First-principles data

crystal, space group, case, method, remark, result
tetragonal Zr2Rh2Au(100) surface, #127, film thickness 7.3 Å, r²SCAN, "doubtful: the cells may differ in a second way, such as a distortion that only some of them made, so their differences needn't come from the stated change", electronic DOS in a window of about ±0.2 eV centered on the Fermi energy 0.693 states/eV per atom
hexagonal V2CrB6(10-10) surface, #191, film thickness 13.3 Å, PBEsol, -, nearest-neighbor distance averaged over all atoms 1.883 angstrom; vertical distance between the film's topmost and bottommost nuclei 11.94 angstrom; minimum interatomic distance 1.659 angstrom
CaZr3N4, P63/mmc, "neutral Ca vacancy, 48-atom cell", r²SCAN, -, mean outward relaxation of the nearest neighbours around the defect 0.112 angstrom; greatest distance moved by any host atom 0.114 angstrom
orthorhombic Sn2Te3, #62, "2D sheet, 1 layer thick", r2SCAN+rVV10, -, calculated electronic band gap 0.2 eV
CaCu2Ge, P63/mmc, -, PBEsol, -, formation energy per atom -0.3 eV/atom
trigonal Sr2OsO6, #147, "neutral O-site vacancy, supercell of 27 atoms", HSE06, doubtful, calculated widest gap in the density of states around EF 0.752 eV
tetragonal NiAl2O4, #141, "Te dopant on a Ni site, sublattice concentration 1/4", HSE03, -, net magnetic moment of the simulation cell (spin only) 4.745 μ_B; maximum local spin moment 1.554 μ_B
metacinnabar (HgS), -, "Ti dopant on a Hg site, sublattice concentration 1/27", r²SCAN, -, substitutional energy -2.2 eV
tetragonal V3Cr2, #139, "W dopant on a Cr site, sublattice concentration 1/10", r²SCAN, -, electronic DOS in a window of about ±0.4 eV centered on the Fermi energy 1.162 states/eV per atom
CdHg3Se3S, R3m, -, PET-MAD-S 1.6 (machine-learned potential), -, "speed of sound (shear waves, polycrystal) 1.364 km s⁻¹; elastic-constant Debye temperature TD 149.8 K"
Pt4AgZn5, P4/mmm, -, PET-OMAD-S (machine-learned potential), -, formation energy per atom -0.5 eV/atom
cubic Ca6Mg2N, #225, -, PET-OMat-S (machine-learned potential), -, shear modulus (VRH average) 10.66 GPa; isotropic Young's modulus in the Voigt–Reuss–Hill (VRH) scheme 28.17 GPa; elastic stiffness coefficient c11 31.95 GPa; elastic stiffness coefficient c12 23.33 GPa; elastic stiffness coefficient c44 19.22 GPa; νH 0.321